crystal  case  method  remark  log10 of the first-order rate constant for reaction of the adsorbed species, in s⁻¹, at 250 °C
SiOCH model surface of methylated a-SiO<sub>2</sub> (2.8 Si-CH<sub>3</sub>/nm², 1.4 OH/nm²)  reaction triazole → C2H2N3* + H* (by N-H scission, opening one of the surface's Si-O bonds; triazole = 1,2,4-triazole), cell footprint 1.45 nm², gas pressure set to 10 Pa  transition-state theory on optB88-vdW//r2SCAN+rVV10  r2SCAN+rVV10 missed its lab check on sticking probabilities; one patch of a glass that a learned potential made; the slab may have a lower form; with estimated vibrations  -8.7